First-principles data

Task: estimate the rev-vdW-DF2 result for the elementary step Al(N(CH3)2)2* + ScI3* → Al(N(CH3)2)2I* + ScI2* on Al3Sc(111) with mixed Al/Sc termination.
Answer: Sc-I separation at the saddle point for the dissociating bond 4.34 Å, forming Al-I bond distance at the TS 3.02 Å, ν_imag of the transition state (magnitude, slab frozen) 13 cm⁻¹ and ZPE difference between transition state and initial state 0.01 eV